Computed values

r2SCAN meta-GGA run on PbOsVLi (F-43m, cubic) finished: density = 12.18 g/cm³, mean distance to the nearest neighbour = 2.721 Å, lattice constant a = 6.285 Å, mean distance from the Pb site to its 8 nearest neighbours = 2.721 Å
DFT-LDA run on ZnRbSb (F-43m, cubic) (remark: without LO-TO splitting) finished: highest zone-center phonon = 137 cm⁻¹